DFT results

α-quartz SiO2(0001) with 9.7 Q2 silanols (OH groups) per nm², etch step (*O)2Si(OH)2 + HCl(g) → (*O)2SiCl(OH) + H2O(g) (HCl replacing OH), 1.44 nm^2 surface supercell | rev-vdW-DF2//r2SCAN+rVV10 (remark: r2SCAN+rVV10 missed its lab check on barriers; the saddle may be that of another motion) | activation barrier (from the adsorbed state): 1.08 eV | transition-state energy (relative to the separated reactants): 0.78 eV | reverse barrier (from the adsorbed products): 0.82 eV